Simulation summary

Li3Se4 (P-6m2); r2SCAN+D4; mass per unit volume 3.86 g/cm³; energy above the convex hull of competing phases 99 meV atom⁻¹; density of states at the Fermi level 0.36 per eV per atom
ErHg3(20-21) surface (P63/mmc); r2SCAN; vacuum work function 3.93 eV